Simulation summary

| compound | functional | remark | result | observed |
|---|---|---|---|---|
| ZnTe(110) with a KYS₂(10-14) overlayer | r2SCAN+rVV10 | - | work of separation per unit area 0.390 J m-2; shortest interfacial contact distance 2.38 Å; interface dipole potential step ΔV -1.18 eV | - |
| SrO-terminated SrTiO₃(001) (cubic perovskite structure)/Pt₃Sn(111) interface | r2SCAN+rVV10 | this method failed a lab check: a work of adhesion's change between two substrates | interface separation energy 1.06 J m-2; W_ad (capped at 2γ_metal) 1.06 J m-2; contact angle 112 ° | - |
| Al₂O₃(11−20) (corundum structure)/Ni(001) interface | r2SCAN+rVV10 | this method failed a lab check: a work of adhesion's change between two substrates | interface separation energy 1.77 J m-2; W_ad (capped at 2γ_metal) 1.77 J m-2; contact angle 113 ° | Ni on Al2O3 (α): work of adhesion 0.645 J/m² (solid metal, hydrogen atmosphere, high temperature, contact angle) |
| I-42m Ag2ZnSnS4(001) on P-4m2 InGaP2(001) [zincblende (100)] | r2SCAN+rVV10 | - | work of separation per unit area 1.40 J m-2; shortest interfacial contact distance 2.41 Å; interface dipole potential step ΔV -0.180 eV | - |